At the r2SCAN+rVV10 level, Cs3Ag3As2 (R-3m, no. 166) shows an average volume per atom of 32 Å³/atom. At the r2SCAN+rVV10 level, Ba3ScInN4 (C2/c, no. 15) shows an average volume per atom of 24 Å³/atom.